First-principles data

harmonic transition-state theory on RPBE//rev-vdW-DF2 gives dissociation of adsorbed cyclo[C(CHCH)CCHCHCHCH] into cyclo[C(CCH)CCHCHCHCH]* and H* on Ru(10-15) a log10 of the forward rate constant in s⁻¹ (200 °C) of 11.4, a log10 of the forward rate constant in s⁻¹ (300 °C) of 11.7, a log10 of the forward rate constant in s⁻¹ (400 °C) of 12.0 and a log10 of the backward rate constant in s⁻¹ (300 °C, per site at unit coverages) of 7.1.
harmonic transition-state theory on r2SCAN+rVV10//rev-vdW-DF2 predicts that the reaction Mo(EtCp)2* → Mo(cyclo[C(CHCH3)CHCHCHCH])(EtCp)* + H* on Mo(110) (remark: the same calculation in rev-vdW-DF2 missed its lab check on barriers) has a log10 of the forward rate constant in s⁻¹ (200 °C) of 7.9, a log10 of the forward rate constant in s⁻¹ (300 °C) of 8.8, a log10 of the forward rate constant in s⁻¹ (400 °C) of 9.5 and a log10 of the backward rate constant in s⁻¹ (300 °C, per site at unit coverages) of 2.9.